CoZrRuO6 (space group P312) by r2SCAN+U => site magnetic moment (max.) 1.52 μ_B, saturation magnetization 0.00 T, E(lowest non-FM order) − E(FM) -41 meV per magnetic atom
Cr2SnSe5 (space group Pca21) by r2SCAN+rVV10 => site magnetic moment (max.) 2.91 μ_B, saturation magnetization 0.00 T, E(lowest non-FM order) − E(FM) -2 meV per magnetic atom
CoCO3F (space group P-1) by r2SCAN+U+rVV10 => site magnetic moment (max.) 2.63 μ_B, saturation magnetization 0.03 T, E(lowest non-FM order) − E(FM) -10 meV per magnetic atom
CaMnHf2Se6 (space group P-1) by r2SCAN => site magnetic moment (max.) 4.17 μ_B, saturation magnetization 0.00 T, E(lowest non-FM order) − E(FM) -75 meV per magnetic atom
Ca2NiN2 (space group I4/mmm) by r2SCAN => site magnetic moment (max.) 1.09 μ_B, saturation magnetization 0.00 T, E(lowest non-FM order) − E(FM) -61 meV per magnetic atom
LaCo2Cu3 (space group Cmmm) by r2SCAN => site magnetic moment (max.) 1.61 μ_B, saturation magnetization 0.00 T, abs((N_↑ − N_↓)/(N_↑ + N_↓)) at E_F 0.00 %, E(lowest non-FM order) − E(FM) -43.4 meV per magnetic atom
FeRuP3 (space group C2/m) by r2SCAN+rVV10 => site magnetic moment (max.) 1.10 μ_B, saturation magnetization 0.00 T, abs((N_↑ − N_↓)/(N_↑ + N_↓)) at E_F 0.00 %, E(lowest non-FM order) − E(FM) -26 meV per magnetic atom
NaAg3RuO5 (space group C2/m) by r2SCAN => site magnetic moment (max.) 1.34 μ_B, saturation magnetization 0.00 T, E(lowest non-FM order) − E(FM) -70.3 meV per magnetic atom
ZnCoO2 (space group P3m1) by r2SCAN+U => site magnetic moment (max.) 2.46 μ_B, saturation magnetization 0.00 T, E(lowest non-FM order) − E(FM) -51 meV per magnetic atom
BiGa2O5 (space group P4/nmm) by r2SCAN+rVV10 (remark: the magnetic order is undecided) => site magnetic moment (max.) 0.33 μ_B, saturation magnetization 0.12 T, abs((N_↑ − N_↓)/(N_↑ + N_↓)) at E_F 97 %, E(lowest non-FM order) − E(FM) 2 meV per magnetic atom
Fe4GeSi4 (space group P4mm) by r2SCAN => site magnetic moment (max.) 0.46 μ_B, saturation magnetization 0.00 T, abs((N_↑ − N_↓)/(N_↑ + N_↓)) at E_F 0.00 %, E(lowest non-FM order) − E(FM) -5 meV per magnetic atom
MgMnFeS3 (space group P4/nmm) by r2SCAN+rVV10 => site magnetic moment (max.) 4.30 μ_B, saturation magnetization 0.00 T, abs((N_↑ − N_↓)/(N_↑ + N_↓)) at E_F 0.00 %, E(lowest non-FM order) − E(FM) -136 meV per magnetic atom
Cr2GeC (space group R-3m) by r2SCAN => site magnetic moment (max.) 2.02 μ_B, saturation magnetization 0.00 T, abs((N_↑ − N_↓)/(N_↑ + N_↓)) at E_F 0.00 %, E(lowest non-FM order) − E(FM) -30 meV per magnetic atom
Hf2MnAl3 (space group R-3m) by r2SCAN => site magnetic moment (max.) 3.22 μ_B, saturation magnetization 0.29 T, abs((N_↑ − N_↓)/(N_↑ + N_↓)) at E_F 1 %, E(lowest non-FM order) − E(FM) 17 meV per magnetic atom
Zr3Tl2B4 (space group P-3m1) by r2SCAN => site magnetic moment (max.) 0.11 μ_B, saturation magnetization 0.06 T, abs((N_↑ − N_↓)/(N_↑ + N_↓)) at E_F 28 %, E(lowest non-FM order) − E(FM) 6 meV per magnetic atom
GaV2O6 (space group Cm) by r2SCAN+U (remark: the magnetic order is undecided) => site magnetic moment (max.) 0.69 μ_B, saturation magnetization 0.10 T, E(lowest non-FM order) − E(FM) 0.0 meV per magnetic atom